{"compound": "(001)-oriented ordered Ga0.2Al0.8N surface", "space_group": "Immm", "system": "21.7 Å slab", "method": "HISS", "calculated minimum direct energy gap [eV]": 2.958}